Simulation summary

Crystal	Space group	Theory	Heat of formation [eV atom⁻¹]
tetragonal Hf2TiNi9	P4/mmm, No. 123	DFT-r2SCAN	-0.46